## rock-salt-structured MgO with Mg-site Be substitution (1 in 16 f.u.), (111) film at -2% biaxial strain, space group Cm, pseudocubic axes a ≤ b ≤ c, single domain at 0 K and fixed strain
DFT (LDA) results
remark: the same calculation in r2SCAN+rVV10 missed its lab check; r2SCAN+rVV10 misses the rise in permittivity seen in real (Be,Mg)O films
static relative permittivity ε_r (lowest principal value): 9.11
intermediate principal value of the static permittivity tensor: 9.23
maximum principal static relative permittivity: 10.3